Relaxed structures from a DFT study of Mn on Ga's site at the Ga core of the Frank partial of vacancy type in GaAs (F-43m)

They can include metastable forms and reference structures, such as a clean host or a free molecule. Learned potentials proposed many of the starting structures, and made any amorphous part.

The defect in the dipole's cell (As308Ga307Mn, charge -2, net moment 4 μB), relaxed in r2SCAN:
616
Lattice="21.3215 -21.2769 -1.8854 20.0624 21.2769 1.9412 0 0 16.0337" pbc="T T T"
Ga 26.289 -11.046 0.03
As 26.284 -8.588 0.034
Ga 28.532 -7.62 0.012
As 33.077 -7.451 0.026
Ga 7.863 -6.635 0.044
As 28.478 -5.215 0.036
Ga 24.008 -4.542 0.042
As 7.911 -4.169 0.035
Ga 30.541 -3.934 0.012
As 35.28 -3.735 0.034
Ga 10.276 -3.611 -0.035
Ga 3.348 -2.961 0.029
As 24.109 -2.108 0.04
Ga 29.585 -1.717 0.013
Ga 26.381 -1.231 0.025
As 3.492 -0.475 0.042
As 37.696 -0.359 0.048
As 19.103 -18.344 0.089
Ga 21.489 -17.584 0.093
As 21.582 -15.119 0.072
Ga 23.941 -14.344 0.061
Ga 16.946 -14.098 0.077
As 23.969 -11.88 0.05
As 17.001 -11.632 0.07
Ga 19.348 -10.947 0.064
Ga 12.429 -10.399 0.077
As 19.379 -8.496 0.062
As 12.445 -7.946 0.088
Ga 21.702 -7.754 0.053
Ga 14.813 -7.386 0.058
Ga 35.281 -6.23 0.065
As 21.707 -5.308 0.053
As 14.845 -4.956 0.059
Ga 17.19 -4.324 0.065
Ga 37.61 -2.871 0.072
As 17.244 -1.906 0.087
Ga 19.56 -1.172 0.067
Ga 12.691 -0.595 0.09
Ga 14.95 2.12 0.213
As 12.595 1.74 0.859
Ga 9.479 7.572 1.798
As 7.366 6.18 1.938
As 14.09 7.657 1.924
As 9.541 10.029 1.877
As 16.306 11.027 1.949
Ga 11.693 11.347 1.916
Ga 27.466 -14.294 2.034
As 27.48 -11.79 2.039
Ga 29.692 -10.619 2.014
As 29.765 -8.16 2.031
Ga 25.15 -7.768 2.042
Ga 31.899 -6.779 2.031
As 25.14 -5.316 2.048
Ga 27.398 -4.385 2.038
As 31.89 -4.274 2.027
As 4.498 -3.842 2.032
Ga 6.885 -3.172 2.044
Ga 34.091 -2.963 2.029
As 27.735 -1.957 2.032
Ga 22.998 -1.251 2.047
As 7.156 -0.67 2.035
As 34.079 -0.306 2.028
Ga 4.807 0.309 2.026
Ga 38.94 0.448 2.041
Ga 31.891 0.987 2.025
As 22.993 1.177 2.045
Ga 25.304 1.948 2.033
As 4.97 2.811 2.007
As 32.159 3.478 2.019
Ga 7.381 3.605 2.01
Ga 34.542 4.045 2.027
As 25.304 4.356 2.024
As 18.537 4.523 2.045
Ga 27.65 4.923 2.02
Ga 20.825 5.302 2.027
As 34.65 6.53 2.016
As 27.725 7.358 2.006
As 20.845 7.741 1.994
Ga 30.103 7.868 2.011
Ga 23.159 8.478 1.998
Ga 16.333 8.586 1.965
As 30.124 10.323 2.001
As 23.187 10.921 1.983
Ga 25.526 11.603 1.989
Ga 18.608 11.869 1.966
As 25.561 14.05 1.978
As 18.633 14.324 1.954
Ga 20.97 15.104 1.967
As 21.04 17.563 1.957
As 22.677 -18.411 2.1
Ga 17.935 -17.493 2.092
As 25.121 -15.154 2.067
As 18.061 -15.012 2.08
Ga 20.423 -14.28 2.077
As 20.479 -11.815 2.068
As 13.545 -11.331 2.072
Ga 22.817 -11.048 2.057
Ga 15.898 -10.713 2.074
As 22.839 -8.589 2.055
As 15.921 -8.263 2.074
As 8.957 -7.569 2.054
Ga 18.268 -7.62 2.067
Ga 11.306 -6.961 2.061
As 18.292 -5.183 2.07
As 11.323 -4.482 2.064
Ga 20.607 -4.453 2.06
Ga 13.73 -4.111 2.064
As 20.689 -2.017 2.061
As 13.704 -1.717 2.071
Ga 16.079 -1.071 2.079
As 16.254 1.32 2.09
Ga 18.521 2.093 2.061
Ga 13.986 5.262 2.129
As 11.564 4.752 2.525
As 12.743 1.498 3.381
As 10.853 6.883 3.675
Ga 12.898 8.281 3.91
As 12.895 10.712 3.926
As 15.151 14.239 3.947
As 19.962 20.873 3.947
Ga 26.281 -11.042 4.044
As 26.284 -8.581 4.047
As 12.446 -7.934 4.043
Ga 28.519 -7.584 4.026
As 33.076 -7.463 4.04
As 28.499 -5.185 4.039
Ga 30.562 -3.886 4.032
Ga 3.352 -2.963 4.031
Ga 29.554 -1.701 4.014
Ga 26.376 -1.241 4.041
As 3.491 -0.48 4.002
Ga 1.153 0.392 3.995
As 30.542 0.5 4.035
Ga 35.354 0.512 4.027
As 26.401 1.143 4.047
Ga 21.862 2.017 4.049
Ga 15.035 2.117 4.026
As 8.555 2.61 4.043
As 35.616 3.05 4.032
Ga 3.749 3.644 3.993
As 28.738 4.113 4.044
As 21.916 4.451 4.038
Ga 31.127 4.476 4.036
Ga 24.223 5.189 4.043
Ga 17.428 5.345 4.047
As 31.21 6.937 4.018
Ga 33.573 7.487 4.022
As 24.272 7.619 4.002
As 17.437 7.778 3.989
Ga 26.611 8.274 3.988
Ga 19.732 8.585 3.999
As 26.642 10.707 3.987
As 19.747 11.033 3.976
Ga 29.015 11.251 4
Ga 15.135 11.769 3.958
Ga 22.072 11.794 3.984
As 22.117 14.25 3.973
Ga 24.468 14.965 3.984
Ga 17.462 15.129 3.96
As 17.511 17.598 3.952
Ga 19.871 18.395 3.961
As 19.104 -18.345 4.101
Ga 21.492 -17.588 4.105
As 21.581 -15.122 4.084
Ga 23.94 -14.347 4.074
Ga 16.943 -14.107 4.082
As 23.964 -11.88 4.063
As 17 -11.64 4.074
Ga 19.347 -10.95 4.072
Ga 12.434 -10.386 4.059
As 19.378 -8.5 4.069
Ga 21.702 -7.757 4.06
Ga 14.81 -7.367 4.083
Ga 7.861 -6.641 4.06
Ga 35.281 -6.264 4.057
As 21.706 -5.311 4.063
As 14.835 -4.931 4.092
Ga 24.006 -4.544 4.053
Ga 17.184 -4.321 4.074
As 7.902 -4.175 4.064
As 35.28 -3.738 4.059
Ga 37.637 -2.855 4.062
As 24.104 -2.111 4.054
As 17.244 -1.903 4.064
Ga 19.558 -1.166 4.055
Ga 12.699 -0.787 4.13
As 37.706 -0.355 4.052
Ga 8.238 0.106 4.147
As 19.562 1.264 4.09
As 15.166 4.509 4.091
Ga 10.268 -3.645 4.169
Ga 11.033 3.101 4.247
As 10.345 -1.231 4.809
Ga 28.618 1.82 4.8
Ga 9.561 7.336 5.794
As 9.602 9.884 5.836
As 7.351 6.145 5.902
As 13.996 7.529 5.945
Ga 11.689 11.32 5.925
Ga 27.499 -14.315 6.049
As 27.492 -11.806 6.037
Ga 29.722 -10.664 5.961
As 29.776 -8.186 6.006
Ga 31.898 -6.78 6.04
Ga 27.414 -4.376 6.046
As 31.888 -4.268 6.046
As 4.471 -3.856 6.042
As 27.75 -1.949 6.046
As 34.131 -0.336 6.049
Ga 4.663 0.331 6.028
Ga 31.938 0.866 6.04
Ga 25.227 1.908 6.04
As 4.952 2.815 5.997
As 32.155 3.411 6.03
Ga 7.377 3.598 6.018
Ga 34.528 4.021 6.034
As 25.344 4.338 6.029
Ga 27.674 5.057 6.026
Ga 20.808 5.29 6.043
As 34.647 6.512 6.026
As 27.71 7.456 6.013
As 20.858 7.732 5.999
Ga 30.106 7.883 6.016
Ga 16.25 8.514 5.986
Ga 23.168 8.478 6.005
As 30.131 10.337 6.008
As 23.189 10.919 5.99
As 16.287 10.974 5.967
Ga 25.531 11.584 5.997
Ga 18.592 11.842 5.978
As 25.563 14.035 5.99
As 18.628 14.304 5.966
Ga 20.967 15.093 5.974
As 21.045 17.556 5.966
As 22.689 -18.409 6.114
Ga 17.933 -17.491 6.103
As 25.139 -15.153 6.076
As 18.059 -15.009 6.089
Ga 20.42 -14.278 6.086
As 20.478 -11.813 6.077
As 13.535 -11.311 6.075
Ga 22.815 -11.044 6.067
Ga 15.896 -10.727 6.078
As 22.841 -8.585 6.064
As 15.922 -8.283 6.075
Ga 25.151 -7.761 6.051
As 8.972 -7.576 6.064
Ga 18.265 -7.625 6.074
Ga 11.355 -7.088 6.075
As 25.152 -5.31 6.054
As 18.285 -5.19 6.076
As 11.407 -4.663 6.081
Ga 20.597 -4.458 6.065
Ga 13.741 -4.007 6.098
Ga 6.836 -3.171 6.059
Ga 34.074 -2.955 6.056
As 20.659 -2.024 6.067
As 13.851 -1.565 6.138
Ga 22.972 -1.26 6.055
Ga 16.199 -1.031 6.085
As 6.917 -0.649 6.08
Ga 38.952 0.447 6.06
As 22.945 1.167 6.051
As 16.055 1.371 6.131
Ga 18.387 2.108 6.079
As 18.509 4.534 6.071
Ga 13.89 5.081 6.079
As 12.104 3.439 6.387
As 10.371 -1.185 7.341
Ga 28.618 1.822 7.274
As 10.71 6.882 7.851
Ga 12.828 8.22 7.938
As 12.879 10.676 7.937
Ga 26.293 -11.042 8.046
As 26.293 -8.583 8.049
Ga 28.542 -7.615 8.027
As 28.512 -5.206 8.039
Ga 10.276 -3.611 7.982
Ga 3.354 -2.961 8.046
Ga 26.373 -1.235 8.044
Ga 8.309 0.212 7.972
Ga 1.155 0.393 8.036
As 30.541 0.501 8.043
As 26.402 1.148 8.034
As 8.593 2.825 8.038
As 35.615 3.047 8.039
Ga 3.77 3.644 8.004
As 28.737 4.12 8.013
As 21.924 4.448 8.042
Ga 31.128 4.477 8.02
Ga 24.228 5.188 8.017
As 31.21 6.938 8.018
Ga 33.569 7.501 8.022
As 24.27 7.618 8.014
As 17.45 7.774 7.985
Ga 26.609 8.271 8.034
Ga 19.741 8.58 7.994
As 26.638 10.704 8.013
As 19.751 11.027 7.983
Ga 29.01 11.248 8.011
Ga 15.114 11.763 7.959
Ga 22.073 11.789 7.992
As 15.145 14.245 7.953
As 22.111 14.242 7.981
Ga 24.459 14.955 7.988
Ga 17.463 15.129 7.965
As 17.505 17.6 7.957
Ga 19.875 18.4 7.966
As 19.988 20.878 7.957
As 19.103 -18.344 8.108
Ga 21.489 -17.583 8.11
As 21.583 -15.118 8.089
Ga 23.942 -14.343 8.077
Ga 16.946 -14.098 8.093
As 23.972 -11.877 8.066
As 17.001 -11.632 8.086
Ga 19.348 -10.947 8.08
Ga 12.429 -10.399 8.093
As 19.378 -8.497 8.078
As 12.444 -7.946 8.104
Ga 21.7 -7.754 8.068
As 33.071 -7.45 8.054
Ga 14.812 -7.386 8.074
Ga 7.864 -6.636 8.061
Ga 35.279 -6.261 8.072
As 21.703 -5.308 8.067
As 14.844 -4.956 8.076
Ga 24.003 -4.542 8.053
Ga 17.188 -4.324 8.083
As 7.912 -4.169 8.052
Ga 30.563 -3.888 8.061
As 35.28 -3.736 8.06
Ga 37.637 -2.856 8.075
As 24.102 -2.108 8.054
As 17.243 -1.906 8.104
Ga 29.555 -1.702 8.059
Ga 19.558 -1.172 8.085
Ga 12.692 -0.595 8.107
As 3.493 -0.475 8.059
As 37.706 -0.355 8.068
Ga 35.353 0.511 8.071
As 19.568 1.258 8.053
Ga 21.866 2.014 8.057
Ga 10.697 4.384 8.141
As 15.109 4.521 8.12
Ga 17.385 5.345 8.081
Ga 14.951 2.118 8.23
As 12.595 1.74 8.877
Ga 9.478 7.572 9.815
As 14.091 7.655 9.94
As 9.538 10.03 9.895
Ga 11.689 11.341 9.932
Ga 29.692 -10.619 10.035
As 29.765 -8.16 10.049
Ga 27.398 -4.384 10.032
As 27.736 -1.956 10.045
Ga 4.807 0.309 10.043
As 4.97 2.812 10.025
As 32.159 3.479 10.041
Ga 7.381 3.605 10.028
Ga 34.542 4.045 10.036
As 25.304 4.356 10.041
Ga 27.65 4.923 10.038
Ga 20.825 5.301 10.045
As 7.366 6.18 9.954
As 34.65 6.53 10.026
As 27.725 7.358 10.022
As 20.846 7.74 10.012
Ga 30.103 7.868 10.022
Ga 23.16 8.478 10.015
Ga 16.335 8.58 9.981
As 30.124 10.322 10.014
As 23.188 10.921 10.001
As 16.311 11.019 9.965
Ga 25.527 11.603 10.006
Ga 18.612 11.864 9.982
As 25.562 14.05 9.996
As 18.638 14.319 9.972
Ga 20.976 15.102 9.983
As 21.048 17.561 9.974
As 22.676 -18.411 10.118
Ga 17.942 -17.479 10.11
As 25.121 -15.154 10.083
As 18.067 -15.001 10.097
Ga 20.427 -14.274 10.094
Ga 27.465 -14.294 10.051
As 20.482 -11.81 10.084
As 27.479 -11.79 10.056
As 13.547 -11.328 10.086
Ga 22.819 -11.045 10.072
Ga 15.899 -10.711 10.089
As 22.84 -8.587 10.069
As 15.922 -8.261 10.09
Ga 25.151 -7.767 10.054
As 8.958 -7.569 10.07
Ga 18.269 -7.619 10.083
Ga 11.306 -6.962 10.078
Ga 31.899 -6.779 10.069
As 25.141 -5.315 10.052
As 18.293 -5.182 10.086
As 11.323 -4.483 10.082
Ga 20.607 -4.452 10.075
As 31.89 -4.274 10.069
Ga 13.73 -4.111 10.082
As 4.498 -3.842 10.051
Ga 6.885 -3.173 10.062
Ga 34.09 -2.963 10.086
As 20.689 -2.016 10.078
As 13.704 -1.717 10.088
Ga 22.998 -1.25 10.065
Ga 16.079 -1.072 10.097
As 7.156 -0.67 10.052
As 34.078 -0.305 10.07
Ga 38.94 0.449 10.077
Ga 31.891 0.987 10.053
As 22.993 1.178 10.062
As 16.254 1.319 10.108
Ga 25.304 1.948 10.05
Ga 18.521 2.093 10.079
As 18.538 4.522 10.063
Ga 13.986 5.26 10.146
As 11.564 4.752 10.541
As 12.743 1.498 11.398
As 10.852 6.883 11.691
Ga 12.898 8.281 11.926
As 12.895 10.712 11.942
Ga 28.508 -7.589 12.041
As 28.464 -5.193 12.042
Ga 3.346 -2.964 12.047
As 3.49 -0.48 12.019
Ga 1.152 0.391 12.014
Ga 15.035 2.117 12.043
As 35.625 3.081 12.041
Ga 3.748 3.644 12.01
As 31.209 6.95 12.031
Ga 33.575 7.489 12.036
As 24.273 7.619 12.02
As 17.437 7.779 12.008
Ga 26.612 8.273 12.006
Ga 19.732 8.585 12.017
As 26.642 10.707 12.005
As 19.747 11.033 11.995
Ga 29.015 11.25 12.016
Ga 15.135 11.769 11.967
Ga 22.072 11.794 12.002
As 15.15 14.24 11.961
As 22.117 14.25 11.992
Ga 24.469 14.964 12.001
Ga 17.462 15.129 11.972
As 17.51 17.598 11.963
Ga 19.87 18.395 11.97
As 19.962 20.873 11.964
As 19.102 -18.346 12.118
Ga 21.488 -17.589 12.122
As 21.581 -15.122 12.101
Ga 23.939 -14.349 12.091
Ga 16.946 -14.098 12.099
As 23.962 -11.882 12.079
As 17.003 -11.633 12.091
Ga 26.278 -11.045 12.06
Ga 19.349 -10.946 12.088
Ga 12.436 -10.386 12.076
As 26.276 -8.586 12.061
As 19.38 -8.496 12.085
As 12.447 -7.934 12.06
Ga 21.704 -7.754 12.076
As 33.081 -7.464 12.068
Ga 14.811 -7.366 12.1
Ga 7.86 -6.642 12.077
Ga 35.282 -6.231 12.064
As 21.71 -5.309 12.077
As 14.836 -4.931 12.109
Ga 24.012 -4.543 12.064
Ga 17.186 -4.321 12.092
As 7.901 -4.176 12.081
Ga 30.538 -3.932 12.08
As 35.276 -3.735 12.086
Ga 37.607 -2.87 12.065
As 24.111 -2.109 12.069
As 17.245 -1.903 12.082
Ga 29.583 -1.715 12.06
Ga 19.559 -1.166 12.073
Ga 26.384 -1.237 12.06
Ga 12.699 -0.787 12.147
As 37.696 -0.358 12.071
As 30.556 0.499 12.068
Ga 35.355 0.559 12.07
As 26.406 1.146 12.063
As 19.564 1.264 12.108
Ga 21.864 2.016 12.067
As 8.554 2.61 12.06
As 28.739 4.113 12.06
As 15.166 4.51 12.108
As 21.916 4.45 12.056
Ga 31.124 4.495 12.05
Ga 24.223 5.189 12.061
Ga 17.428 5.346 12.065
Ga 10.268 -3.646 12.187
Ga 8.238 0.106 12.165
Ga 11.033 3.101 12.264
As 10.345 -1.231 12.826
Ga 28.626 1.818 12.816
Ga 9.561 7.337 13.812
As 7.351 6.144 13.919
As 9.604 9.883 13.854
Ga 11.692 11.326 13.942
Ga 29.715 -10.673 13.978
As 29.756 -8.204 14.022
Ga 4.663 0.33 14.044
As 4.951 2.814 14.014
As 32.15 3.457 14.047
Ga 7.377 3.598 14.035
As 25.345 4.338 14.046
Ga 27.675 5.056 14.043
As 34.651 6.525 14.043
As 13.995 7.531 13.962
As 27.711 7.455 14.03
As 20.857 7.733 14.017
Ga 30.106 7.888 14.033
Ga 16.248 8.52 14.002
Ga 23.168 8.479 14.022
As 30.131 10.34 14.025
As 23.188 10.92 14.008
As 16.282 10.982 13.983
Ga 25.531 11.584 14.014
Ga 18.588 11.847 13.994
As 25.562 14.035 14.008
As 18.622 14.309 13.984
Ga 20.962 15.096 13.99
As 21.036 17.558 13.982
As 22.687 -18.41 14.13
Ga 17.939 -17.478 14.119
As 25.137 -15.155 14.093
As 18.064 -14.999 14.106
Ga 20.423 -14.273 14.102
Ga 27.497 -14.318 14.066
As 20.479 -11.809 14.094
As 27.487 -11.811 14.054
As 13.537 -11.308 14.094
Ga 22.815 -11.043 14.084
Ga 15.898 -10.724 14.096
As 22.839 -8.585 14.081
As 15.924 -8.28 14.093
Ga 25.149 -7.763 14.068
As 8.972 -7.576 14.081
Ga 18.268 -7.624 14.091
Ga 11.356 -7.089 14.092
Ga 31.858 -6.798 14.057
As 25.144 -5.312 14.071
As 18.289 -5.189 14.093
As 11.408 -4.664 14.098
Ga 20.603 -4.458 14.082
Ga 27.405 -4.383 14.064
As 31.867 -4.34 14.061
Ga 13.741 -4.007 14.115
As 4.466 -3.855 14.058
Ga 6.832 -3.172 14.076
Mn 33.981 -2.853 14.076
As 20.664 -2.025 14.084
As 27.749 -1.955 14.063
Ga 22.979 -1.261 14.072
Ga 16.2 -1.03 14.103
As 6.916 -0.65 14.097
As 34.134 -0.247 14.065
Ga 38.945 0.442 14.077
Ga 31.972 0.929 14.057
As 22.949 1.166 14.068
As 16.055 1.372 14.148
Ga 25.231 1.908 14.057
Ga 18.388 2.109 14.096
Ga 34.531 4.037 14.051
As 18.509 4.535 14.089
Ga 13.89 5.083 14.095
Ga 20.808 5.291 14.061
As 13.851 -1.565 14.155
As 12.104 3.441 14.403
Ga 28.626 1.82 15.292
As 10.371 -1.185 15.358
As 10.711 6.882 15.868
Ga 8.309 0.212 15.988
As 30.555 0.499 16.044
Ga 3.767 3.643 16.021
As 28.739 4.119 16.03
Ga 31.125 4.496 16.04
Ga 24.229 5.187 16.034
As 31.209 6.951 16.039
Ga 33.572 7.504 16.041
As 24.271 7.618 16.032
As 17.447 7.779 16.002
Ga 12.828 8.223 15.955
Ga 19.739 8.583 16.011
As 12.881 10.677 15.953
As 26.638 10.704 16.03
As 19.747 11.03 15.999
Ga 29.01 11.248 16.029
Ga 15.11 11.779 15.975
Ga 22.07 11.791 16.008
As 22.107 14.244 15.998
As 15.135 14.258 15.97
Ga 24.456 14.955 16.005
Ga 17.451 15.139 15.982
As 17.489 17.609 15.973
Ga 19.859 18.398 15.983
As 19.985 20.877 15.974
Ga 1.154 0.392 16.05
Ga 35.355 0.557 16.061
As 26.407 1.151 16.052
As 19.569 1.258 16.07
Ga 21.868 2.014 16.073
As 8.593 2.825 16.054
As 35.625 3.079 16.063
As 21.924 4.448 16.059
As 15.109 4.523 16.136
Ga 17.384 5.349 16.098
Ga 26.61 8.271 16.051
Ga 10.696 4.385 16.157
